Task: estimate the PBE (216 sites) result for the negatively charged NV center in diamond with a cap germanium atom at a strain of (+2, +2, −2)%.
Answer: fine-structure parameter D 1617 MHz, isotropic hyperfine coupling of ¹³C at C1 116 MHz and dipolar part b of the ¹³C hyperfine tensor at C1 32.3 MHz

Task: estimate the PBE spin-spin tensor result for the NV defect (q = −1) in 3C-SiC with Sn in three back positions and strain components of 0%, 0% and −2%.
Answer: fine-structure parameter D 1458 MHz